r²SCAN gives the (010) surface plane of Sc7Ge2Te2 in Imm2 a work function Φ of 3.70 eV. r2SCANh predicts that NaCaBe2(BO3)2F in Cc (remark: without LO-TO splitting) has a highest-frequency Γ mode without LO–TO splitting of 1317 cm⁻¹. r²SCAN gives Ti3MoB4 in Pm a shear modulus G of 205 GPa and a modulus of elasticity in tension of 480 GPa. Meep, on r2SCAN with the gap of HSE06 gives YNiSb in F-43m a dense L/S contrast of the mask of 92.7 % and a two-pitch best-focus delta of the mask of 8.2 nm. r²SCAN predicts that SrPdAu4 in P-6m2 has an E_f of -0.53 eV atom⁻¹. r²SCAN predicts that Ca2Pd2Sn in C2/c has an incompressibility of 66 GPa. r²SCAN predicts that Sc4Zn3In in R-3m has a shear modulus G of 45 GPa and a modulus of elasticity in tension of 113 GPa. HSE gives thortveitite-type Lu2Si2O7 an E_f of -3.35 eV atom⁻¹. Boltzmann equation in PBEsol gives YMoO3 in Pnma (temperature: 300) (remark: without scattering by spins) an isotropic average of κ_ph at room temperature from the Peierls-Boltzmann equation at the PBEsol level of 2.60 W/m-K, a lowest directional κ_L at room temperature from the PBEsol phonon Boltzmann transport equation of 2.00 W/m-K and a lattice thermal conductivity anisotropy κ_max/κ_min at room temperature (PBEsol, BTE) of 1.58. r²SCAN gives ZrNbCu in P4/nmm a root-mean-square band velocity at E_F of 4.58 10⁵ m/s, a plasma frequency along the a axis of 5.71 eV, an ω_p,b of 5.71 eV and a plasma energy along the c direction of 3.52 eV. AMSET without the carriers' screening of phonons (r2SCAN's bands fitted to HSE06's, with spin-orbit coupling) predicts that Cu4GeO4 in P42/n has a relative contribution of polar optical phonons to hole scattering in the pure crystal at 600 K of 95 %, a best-to-worst-axis S²σ ratio at 600 K from AMSET, at the hole concentration that maximises the best-axis S²σ of 1.1, a maximum p-type power factor along the best axis at 600 K from AMSET of 6.5 μW/(cm K²), an AMSET electrical conductivity at 600 K for a hole concentration of 10¹⁹ cm⁻³ of 4 S/cm and an AMSET carrier mobility at a p-type doping level of 10¹⁹ cm⁻³ and T = 600 K of 2 cm2/V·s. r2SCANh gives Ca3In2Si3O12 garnet a net magnetization of 0.00 μB/atom. phonons alone in r2SCAN, at 300 K gives Sr4Zn3Ge in Pmm2 a conduction-electron mean free path at room temperature calculated with r2SCAN plus any correction for spin-orbit interaction of 4.9 nm and a phonon-limited electrical resistivity at room temperature of 60.89 micro-ohm cm. r2SCAN with independent particles and G0W0's gap predicts that Mg3HgTe4 in I-42m has a V_d of 8.5, a polarization anisotropy of the absorption onset of 0.02 eV, an ε_∞ (IPA) of 5.66, a theoretical maximum solar cell efficiency for a film 30 nm thick of 2.3 % and an absorption coefficient at 589 nm of 0.00 per μm. r2SCAN, with independent particles predicts that YIr2Si2 in I4/mmm has a film k at 193 nm of 1.97 and a 193 nm refractive index (RI) of the film of 2.02. r²SCAN predicts that SrCu2As2 in I4/mmm has a mass density of 6.38 g/cm³, a signed distance to the hull of all other phases (positive above) of 11 meV/atom, an E_coh per atom of 3.66 eV atom⁻¹ and a N(E_F) of 0.35 per eV per atom.